TaAl (P-6m2); DFT-PBEsol; atomic volume 17 Å³ per atom
monoclinic MgBeO$_{2}$ (No. 8); MS0; atomic volume 9 Å³ per atom
rhombohedral Au$_{2}$Ga$_{2}$Se$_{3}$Te (No. 160); r2SCAN+D3(BJ); atomic volume 27 Å³ per atom
Mg5SSeTe3 (#160), under uniaxial strain of +0.8% in the [0001] direction; DFT-r2SCAN; atomic volume 30 Å³ per atom
monoclinic Ba$_{2}$SrNiO$_{4}$ (No. 15); DFT-HSE06; atomic volume 17 Å³ per atom
hexagonal Ca$_{3}$N$_{2}$ (No. 194); PET-OMAD-S (machine-learned potential); atomic volume 19 Å³ per atom
chalcopyrite MgGeAs$_{2}$, at p = 1.5 GPa; Hartree-Fock+SOC; atomic volume 25 Å³ per atom
tetragonal Zn$_{2}$SnSe$_{4}$ (No. 111); DFT-r2SCAN; atomic volume 26 Å³ per atom
tetragonal InSb$_{2}$O$_{4}$Br (No. 123); MACE-MPA-0 (machine-learned potential); atomic volume 16 Å³ per atom
Ag2AlGaS3Te (P1); DFT-r2SCAN; atomic volume 23 Å³ per atom
cubic Ca$_{2}$Sn; PET-OMat-S+D3(BJ) (machine-learned potential); atomic volume 35 Å³ per atom
SrCa4CdSe6 (C2/m), -1.2% biaxial strain in the (010) plane; mBEEF; atomic volume 27 Å³ per atom